DFT results

crystal  space group  theory  result
monoclinic Li$_2$TcGaH$_6$  Cm, monoclinic  r2SCAN  electron mass (at 6° from [101]) 0.81 m_e; electron mass (at 2° from [10−1]) 3.8 m_e; electron mass (along b) 4.8 m_e
RbLiNpBr5  C2/c  r2SCAN+rVV10  formation energy -1.86 eV per atom